rVV10 run on Na2PtI2Br4 (P-1) finished: volume = 30.4 Å³/atom
N12 run on monoclinic BaHBrCl (Pm) finished: formation energy = -1.73 eV/atom
r2SCAN run on rhombohedral YCd₂SbO₆ (R3), under +1.5% shear between [0001] and [112̄0] (remark: without LO-TO splitting) finished: highest zone-center phonon frequency = 711 cm-1
MACE-MPA-0 (machine-learned potential) run on Sc6Ni2PdZn3 (Cmmm) finished: volume = 17.6 Å³/atom